| formula | space group | functional | bulk modulus K [GPa] |
|---|---|---|---|
| BeIn2Te4 | I-4 | r2SCAN meta-GGA | 32 |